{"formula": "hydroxylated α-cristobalite SiO2(101) (single silanols, 4.9 OH/nm²)", "case": "band of the Si-O stretch of OH bonded to Si (mixed with the motion of the slab's own bonds; bend of OH bonded to Si; 5 modes per cell) at the reacting site before the step O-Hf(C5H5)(OH)2* + H2O → O-Hf(OH)3* + CpH (earlier: HfCp(NMe2)3 binds at O-H and loses NMe2 as HNMe2, then H2O replaces the grafted group's NMe2 with OH, releasing HNMe2 (twice)), 1.6 nm² cell", "xc": "r2SCAN+rVV10", "remark": "such values missed their lab check in r2SCAN+rVV10", "intensity-weighted ⟨ν̃_harm⟩ [1/cm]": 933, "harmonic vibrational frequency upon H-to-D isotopic substitution [1/cm]": 914}